With HSE06, we obtain for Ag2CaSnSe4 (I-42m) a mean atomic volume of 29.7 Å3/atom.

Calculations on CdSnS2 (P4/mmm) (on the lattice of CdPbS2) with r²SCAN yield a mean nearest-neighbor separation of 2.865 Å and a mean distance d_avg of the 6 nearest atoms from the Sn site of 2.866 Å.

Calculations on ScRh2Cu (P4/mmm) with PET-OMat-S (machine-learned potential) yield a C44 of 77.83 GPa, a Hill-averaged Poisson ratio of 0.337, a polycrystalline longitudinal sound velocity of 5.049 km s⁻¹, an isotropic aggregate VS of 2.501 km s⁻¹ and a θD from the mean sound velocity of 341.0 K.

Calculations on BaSr3H6Br2 (Cm) with PBEsol yield a bulk modulus K of 37 GPa.

With MACE-MPA-0 (machine-learned potential), we obtain for ScO2 (P-1) (uniaxial strain ε = +2% along [001]) an E(ε) − E(0) of 1.171 meV per atom and a σ (uniaxial, tension positive) of 1.670 GPa.

With MACE-MPA-0 (machine-learned potential), we obtain for Er2PdAg (P4/mmm) a formation energy of -0.64 eV per atom.

With LDA, we obtain for MgZr6Al (P4/mmm) a density of states within about 0.2 eV of the Fermi energy of 0.834 states/eV per atom.

Calculations on ZrRhNiIn (F-43m) with PBEsol yield a mean atomic volume of 16.0 Å3/atom.

Calculations on CoPt3 (C2/m) with PBEsol+DMFT yield a maximum long-time d-shell magnetic moment in the paramagnetic phase of 1.682 μB, a max. d-shell μ_inst of 1.939 μB and a quasiparticle mass enhancement factor m*/mb of 3.017.

Calculations on Li4OBr2 (I4/mmm) with r²SCAN yield a mean atomic volume of 15.0 Å3/atom.

With rSCAN, we obtain for ZrNbRuN3 (P6322) a formation energy of -0.84 eV per atom.

With LDA, we obtain for ZnAg6Al (P-6m2) (remark: doubtful: it includes the strain energy of another functional's geometry) a formation energy of -0.05 eV per atom.

With LDA, we obtain for TaNiCo4 (F-43m) a magnetic moment per atom of 0.59 μ_B/atom.

Calculations on ordered Ba2Mg0.5Cd0.5 (P4/mmm) with SevenNet-0 (machine-learned potential) yield a mean atomic volume of 47.8 Å3/atom.

Calculations on NbAgNi4 (F-43m) with PBEsol yield a Hill-averaged Poisson ratio of 0.298, a polycrystalline longitudinal sound velocity of 6.045 km s⁻¹, an isotropic aggregate VS of 3.245 km s⁻¹ and a θD from the mean sound velocity of 467.7 K.

Calculations on TaMoW8 (P-1) with r²SCAN yield a theoretical band gap Eg of 0.00 eV.

Calculations on Nb3Rh (Fm-3m) with HSE06 yield a theoretical band gap Eg of 0.00 eV. Measurements on Nb3Rh (A15, Pm-3n) find a band gap of 0 eV (a metal, no gap).

Calculations on Ti6CN5 (R32) with r2SCAN+rVV10 yield a formation energy of -1.44 eV per atom.

With r2SCAN+rVV10, we obtain for YTaO4 (Cmc21) (remark: doubtful) a CBM effective mass of 1.70 mₑ.

With PBEsol, we obtain for HfNbMo2C4 (Cmmm) a formation energy of -0.37 eV per atom.

With SOGGA, we obtain for Ti5Ru (Cmmm) a density of states within about 0.2 eV of the Fermi energy of 1.260 states/eV per atom.

With r²SCAN, we obtain for Cr5S4 (I4/m) (remark: not the ground state; doubtful) a magnetic moment per atom of 1.47 μ_B/atom.

With PBEsol, we obtain for Ca2HgO3 (R-3m) (remark: without LO-TO splitting) an ω_max(Γ) of 677 1/cm.

With PET-MAD-S 1.6 (machine-learned potential), we obtain for Sn2GeSi2 (R-3m) a frequency of the lowest Γ-point optical mode (negative values denote imaginary frequencies) of 32.17 1/cm.